Calculated properties

La₂Mg₄IrCu (space group No. 38) by r2SCAN -> real relative permittivity (n² − k²) at 633 nm -4.5, imaginary part of the dielectric constant at a wavelength of 633 nm 22
TiIrZn2 (space group P21/m) by r2SCAN -> real relative permittivity (n² − k²) at 633 nm 3.1, imaginary part of the dielectric constant at a wavelength of 633 nm 21
BaMn₂C₂ (space group No. 139) by r2SCAN -> real relative permittivity (n² − k²) at 633 nm 3.0, imaginary part of the dielectric constant at a wavelength of 633 nm 13
BaSr₂Zn₃ (space group No. 123) by r2SCAN -> real relative permittivity (n² − k²) at 633 nm -7.0, imaginary part of the dielectric constant at a wavelength of 633 nm 11
Hf₂Pd₃Cu₃ (space group No. 155) by r2SCAN -> real relative permittivity (n² − k²) at 633 nm 12, imaginary part of the dielectric constant at a wavelength of 633 nm 27
Y₂RhIr₃P₄ (space group No. 115) by r2SCAN -> real relative permittivity (n² − k²) at 633 nm 5.2, imaginary part of the dielectric constant at a wavelength of 633 nm 15
Sr₂PtZn₄Ga₃ (space group No. 115) by r2SCAN -> real relative permittivity (n² − k²) at 633 nm -5.6, imaginary part of the dielectric constant at a wavelength of 633 nm 18
SrAgSn2 (space group Cmcm) by r2SCAN -> real relative permittivity (n² − k²) at 633 nm 3.2, imaginary part of the dielectric constant at a wavelength of 633 nm 18
LaSc₂Fe (space group No. 123) by r2SCAN -> real relative permittivity (n² − k²) at 633 nm -6.7, imaginary part of the dielectric constant at a wavelength of 633 nm 20
MgNi₅Ga₄ (space group No. 123) by r2SCAN -> real relative permittivity (n² − k²) at 633 nm -0.41, imaginary part of the dielectric constant at a wavelength of 633 nm 9.4
Ta₅Nb₂Ni₆ (space group No. 166) by r2SCAN -> real relative permittivity (n² − k²) at 633 nm -3.7, imaginary part of the dielectric constant at a wavelength of 633 nm 23
HoRuGa₃ (space group No. 221) by r2SCAN -> real relative permittivity (n² − k²) at 633 nm 2.1, imaginary part of the dielectric constant at a wavelength of 633 nm 25
MgCu2Ga (space group Fm-3m) by r2SCAN -> real relative permittivity (n² − k²) at 633 nm 13, imaginary part of the dielectric constant at a wavelength of 633 nm 15
1T-platinum diselenide (space group No. 164) by r²SCAN+rVV10 -> real relative permittivity (n² − k²) at 633 nm 7.7, imaginary part of the dielectric constant at a wavelength of 633 nm 20
Zr9Ni2P4 (space group P4/mbm) by r2SCAN -> real relative permittivity (n² − k²) at 633 nm 1.2, imaginary part of the dielectric constant at a wavelength of 633 nm 19
Sc6As5S (space group C2/m) by r2SCAN -> real relative permittivity (n² − k²) at 633 nm 10, imaginary part of the dielectric constant at a wavelength of 633 nm 11
NiPtSi₂ (space group No. 99) by r2SCAN -> real relative permittivity (n² − k²) at 633 nm 12, imaginary part of the dielectric constant at a wavelength of 633 nm 20
HfRhPtAu (space group No. 119) by r2SCAN -> real relative permittivity (n² − k²) at 633 nm 4.5, imaginary part of the dielectric constant at a wavelength of 633 nm 19
MgGaSn₂ (space group No. 65) by r2SCAN -> real relative permittivity (n² − k²) at 633 nm -34, imaginary part of the dielectric constant at a wavelength of 633 nm 18
W₂Cr (space group No. 63) by r2SCAN -> real relative permittivity (n² − k²) at 633 nm 3.2, imaginary part of the dielectric constant at a wavelength of 633 nm 28
Au6Bi5 (space group Cmmm) by r2SCAN -> real relative permittivity (n² − k²) at 633 nm -14, imaginary part of the dielectric constant at a wavelength of 633 nm 26
SrPt4Zn8 (space group I4/mmm) by r2SCAN -> real relative permittivity (n² − k²) at 633 nm -12, imaginary part of the dielectric constant at a wavelength of 633 nm 8.7
TbB2C2 (space group P4/mbm) by r2SCAN -> real relative permittivity (n² − k²) at 633 nm -0.17, imaginary part of the dielectric constant at a wavelength of 633 nm 6.3
NbRhZn2 (space group Pmmn) by r2SCAN -> real relative permittivity (n² − k²) at 633 nm -0.85, imaginary part of the dielectric constant at a wavelength of 633 nm 24